Calculated properties

[HSE06] melilite-type ZnSr2Ge2OS6: a-axis lattice constant = 9.470 angstrom, unit cell dimension c = 6.220 angstrom, density = 3.538 g/cm³, nearest-neighbor distance averaged over all atoms = 2.229 angstrom, average distance d_avg from Zn to the 4 nearest atoms = 2.336 angstrom; vs experimental value: a = 9.431 Å (tetragonal), density 3.56 g/cm³ (tetragonal, X-ray density)
[r²SCAN+D3(BJ)] cubic Fr2MoCl6 (francium molybdenum chloride) in #225, V_{Mo}× center, 36-atom cell, chemical potentials of the pure elements: formation energy E_f = 8.30 eV
[PBEsol] cubic Sn2La6NO in #225, P_{N} center, 1 in every 4 substituted (remark: doubtful): energy of substitution = 1.86 eV
[v2-sregTM] MgPdNiIn in F-43m: electronic density of states near the Fermi level (within about 0.4 eV) = 0.506 states/eV per atom